First-principles data

Calculations on cubic BaRhSn (space group P2₁3) with r²SCAN yield a L* value of 76, an a* of 0.00, a CIE 1976 b* coordinate of 7 and a CIELAB chroma C* of 7.
Calculations on orthorhombic Ca₃Pd₃Pt (space group Cmcm) with r²SCAN yield a real permittivity ε′ at 633 nm of -1.5 and an imaginary part of the dielectric function at 633 nm of 16.
Calculations on triclinic Na₄O₅Se (space group P1̄) with r²SCAN yield a B0 of 54 GPa.
With r²SCAN, we obtain for trigonal BaO₆TaTe (space group P3̄1c) a magnitude of CQ(Ta) of 119 MHz, a highest NQR transition frequency for Ta of 25.5 MHz, an electric field gradient Vzz at Te of 0.38 ×10²¹ V/m², a η of the EFG at Te of 0.00, an electric field gradient Vzz at O of 7.64 ×10²¹ V/m² and a η of the EFG at O of 0.17.
Calculations on Ca4NiO6 (space group R-3c) with GW (G₀W₀@r2SCAN) yield a calculated bandgap energy of 3.21 eV.
Calculations on monoclinic AsO₄P (space group P2₁/m) with r2SCAN+rVV10 shifted to the HSE06 gap yield a refractive index extrapolated to infinite wavelength of 1.81, an electronic part of the relative permittivity (εel) of 3.29, a refractive index n (λ = 589 nm) of 1.84, an optical anisotropy Δn in the long-wavelength limit of 0.162, a double refraction for 589 nm light of 0.176 and an Abbe number Vd of 44.
With r2SCAN+rVV10, we obtain for monoclinic CsCuHfTe₃ (space group P2₁/m) an E_f of -0.93 eV atom⁻¹.
Calculations on rhombohedral Ba₂C₆CaN₆O₆ (space group R3̄) with r²SCAN yield a hole effective mass in the ab plane of 5.2 m_0 and a c-axis hole mass mh,c of 26 m_0.
With r2SCAN+rVV10, we obtain for NpSnBr5 (space group P21/m) a m*e (∥ layers) of 25 m_0, a density of states effective mass for electrons of 13 m_0, a NC (300 K) of 1.2e+21 cm^-3, a splitting between the lowest CB and the next like-spin CB of 0.00 eV, an energy distance to the bottom of the conduction band of opposite spin of 0.11 eV and a hole effective mass of 8.5 m_0.
Calculations on monoclinic In₂Rb₂Sb₃ (space group P2₁/c) with r2SCAN+rVV10 yield a mean Rb Bader volume of 31.1 Å3, a mean In Bader volume of 26.3 Å3 and a mean Sb Bader volume of 47.0 Å3.
With r²SCAN, we obtain for monoclinic Ho₄In₂₀Ni₁₁ (space group C2/m) an average Bader charge of Ho of 1.50 e, an average Bader charge of Ni of -0.59 e and an average Bader charge of In of 0.02 e.
With r2SCAN+SOC, we obtain for KLuBeF6 (space group P21/m) a SOC-induced valence-band spin splitting of 0.00 meV, a valence-band linear Rashba/Dresselhaus spin-splitting coefficient of 0.00 eV Å, a spin-splitting energy ΔE (CB) of 0.00 meV and a SOC-induced spin-splitting parameter α (conduction band) of 0.00 eV Å.
With r²SCAN, we obtain for BaAg7Zn5 (space group Imm2) an electric field gradient Vzz at Ba of 3.42 ×10²¹ V/m², a η of the EFG at Ba of 0.15, a magnitude of CQ(Ba) of 19.5 MHz and a highest NQR transition frequency for Ba of 9.80 MHz.
Calculations on orthorhombic BIn₂Ir₂ (space group Immm) with r²SCAN yield a Fermi-level DOS including spin-orbit effects of 0.30 per eV per atom.
Calculations on α-O₂Pt (space group P6₃mc) with r2SCAN+rVV10 yield a hull distance of 73 meV/atom, a cohesive energy of the solid of 4.54 eV atom⁻¹, a mass density of 10.86 g/cc and a formation energy with SOC of -0.624 eV atom⁻¹. In the lab, O2Pt (phase not stated) shows a density of 10.2 g/cm³ (298 K) and a formation enthalpy of -0.464 eV/atom (298 K).
Calculations on rhombohedral Ag₂Al₂Ga (space group R3̄m) with r²SCAN yield a V/N of 16.6 Å3/atom.